DFT results

1. Si(100)-(2×1), with one H on each dimer atom, gain peak (mostly the antisymmetric deformation of CH3 bonded to Si) in the infrared difference spectrum (after less before, reacting groups only, field normal to the surface, 20 cm-1 line width) of the step Si-H* + SiMe3(NMe2) → Si-SiMe3* + HNMe2, 1.2 nm² cell: r²SCAN+rVV10 (remark: not checked against measurements; the product may have lower forms) per-cell gain in infrared absorption intensity, given as that of one equally tall line 7.1 km/mol
2. (0001) surface of α-quartz SiO2 bearing 9.7 geminal silanols per nm², gain peak (mostly the symmetric C-H stretch of CH3 bonded to Si) in the infrared difference spectrum (after less before, reacting groups only, field normal to the surface, 20 cm-1 line width) of the step O-H* + SiMe3(NMe2) → O-SiMe3* + HNMe2, 1.4 nm² surface cell: r²SCAN+rVV10 (remark: not checked against measurements; the product may have lower forms) per-cell gain in infrared absorption intensity, given as that of one equally tall line 2.7 km/mol